Formula  Symmetry  System  Functional  Remark  Result
Gd₂OS₂  #14  -  DFT-PBEsol  -  magnetic moment per atom 2.80 μB/atom
Bi₂Mg₂Ba (101) surface  #139  17.6 Å film  DFT-PBEsol  -  EA 3.91 eV
pyrite-type magnesium peroxide  -  Ni substituting for Mg, 1 in 16  r2SCAN+rVV10  -  energy of substitution 3.50 eV
Sn₃GaZn₄Sr₂  #115  In substituting for Sn (4-fold site), 1 in 12  DFT-PBEsol  -  energy of substitution 0.21 eV
MnTi₂SeS₅  #8  -  hybrid DFT (HSE06)  -  calculated E_g 0.16 eV
Au₆Sr₂Ge₃  #157  neutral vacancy on the Au sublattice (10-fold site), 33-atom cell, from the pure elements  DFT (r2SCAN)  doubtful: a label or description may not fit the structure that was computed  formation energy E_f 0.75 eV
barium hexafluoroplumbate (112̄0) surface  #148  11.1 Å film  PBEsol+D3(BJ)  -  EA 5.97 eV
RaB2PbO6  R-3  -  DFT (r2SCAN)  -  a-axis length 5.151 Å; cell length c 18.60 Å